Compound & Method & N–Si distance in the transition state, breaking bond [Å] & TS imaginary mode frequency with a frozen slab (absolute value) [1/cm] & net adsorbate charge at the transition state from Bader analysis [e] & ΔE$_{ZPE}$‡ for the forward reaction [eV] \\
\hline
the reaction SiFN(CH3)2* → N(CH3)2* + SiF* on Mo/Si-terminated tetragonal MoSi2(110) & rev-vdW-DF2 & 2.62 & 161 & -0.57 & -0.07 \\